1. monoclinic BaSr3Zn4In4 (space group Pm, #6): r²SCAN mean distance from Ba to its 16 nearest neighbours 3.698 Å, mean distance from Sr to its 16 nearest neighbours 3.653 Å